Computed values

La2PdZn (P21/m), zinc-site aluminum (AlZn), sublattice concentration 1/8 / r2SCAN / substitutional energy: 0.02 eV
In2AlBP4 (Amm2), aluminum-site lead (PbAl), sublattice concentration 1/4 / PBEsol (remark: doubtful) / substitutional energy: 2.24 eV
KTaO3 (Pm-3m), Al substituting for Ta, 1 in 8 / r2SCAN (remark: doubtful) / substitutional energy: 5.91 eV
Pt5Al3 (Pbam), platinum-site gold (AuPt) (next to 5 Al and 7 Pt), sublattice concentration 1/20 / PET-OMat-S (machine-learned potential) / substitutional energy: 0.94 eV
L12 Fe3Pt (Pm-3m), V substituting for Pt, 1 in 8 / PBEsol (remark: doubtful) / substitutional energy: 0.23 eV
Mg2B (C2/m), boron-site phosphorus (PB), sublattice concentration 1/18 / HSE06 / substitutional energy: 0.05 eV
strontium orthostannate (Sr2SnO4) (P42/ncm), oxygen-site selenium (SeO) (site 1 of 3), sublattice concentration 1/16 / HSE06 / substitutional energy: 4.78 eV
ordered MgGeP0.5As1.5 (C2), germanium-site indium (InGe), sublattice concentration 1/8 / r2SCAN / substitutional energy: 0.43 eV
SnZrCl6 (R-3), tin-site silver (AgSn), sublattice concentration 1/4 / LDA (remark: doubtful: it includes the strain energy of another functional's geometry) / substitutional energy: 2.28 eV
La5Y3Sb8 (R-3m), yttrium-site scandium (ScY), sublattice concentration 1/6 / PBEsol / substitutional energy: 0.68 eV
Pt3Bi2Se2 (I213), Pb substituting for Pt, 1 in 12 / HSE06 (remark: doubtful: it includes the strain energy of another functional's geometry) / substitutional energy: 1.94 eV
ZrTiSn2S8 (P2/m), Te substituting for S (next to 2 Sn and 1 Zr), 1 in 16 / PET-OMat-S (machine-learned potential) (remark: doubtful: it includes the strain energy of another functional's geometry) / substitutional energy: 0.66 eV
SrMgPdAg (R3m), palladium-site platinum (PtPd), sublattice concentration 1/8 / MACE-MPA-0 (machine-learned potential) / substitutional energy: -0.39 eV
D019 trititanium aluminide, titanium-site tungsten (WTi), sublattice concentration 1/18 / HSE06 (remark: doubtful: it includes the strain energy of another functional's geometry) / substitutional energy: 0.44 eV
La2RuPt3P4 (P-4m2), lanthanum-site scandium (ScLa), sublattice concentration 1/8 / PET-OMAD-S (machine-learned potential) / substitutional energy: 1.08 eV
ZrGe2O6 (C2/c), Sc substituting for Zr, 1 in 4 / r²SCAN+D3(BJ) / substitutional energy: 2.86 eV
Ba4ScBi3O12 (Im-3m), bismuth-site lead (PbBi), sublattice concentration 1/6 / vdW-DF-cx (remark: doubtful: it includes the strain energy of another functional's geometry) / substitutional energy: 0.36 eV
ordered CaMg0.5Zn0.5Bi2 (C2), zinc-site gallium (GaZn), sublattice concentration 1/4 / r2SCAN / substitutional energy: 0.59 eV
RbMg4Sb3 (R-3m), magnesium-site indium (InMg) (4-fold site), sublattice concentration 1/16 / LDA (remark: doubtful: it includes the strain energy of another functional's geometry) / substitutional energy: 1.11 eV
Cu3TaSe2Te2 (Cmm2), copper-site silver (AgCu) (site 2 of 2), sublattice concentration 1/12 / PBEsol / substitutional energy: 0.20 eV
Cd4Zn4S5Te3 (P3m1), Se substituting for S (site 5 of 5), 1 in 15 / HSE06 / substitutional energy: -0.11 eV
YRuP (P-62m), Au substituting for Ru, 1 in 9 / PBEsol / substitutional energy: 0.60 eV
wurtzite-stannite copper cadmium tin sulfide, cadmium-site zinc (ZnCd), sublattice concentration 1/4 / LDA (remark: doubtful: it includes the strain energy of another functional's geometry) / substitutional energy: -0.46 eV
ordered Cd0.5Hg0.5Se (P1), mercury-site aluminum (AlHg) (site 1 of 2), sublattice concentration 1/8 / r2SCAN / substitutional energy: -1.15 eV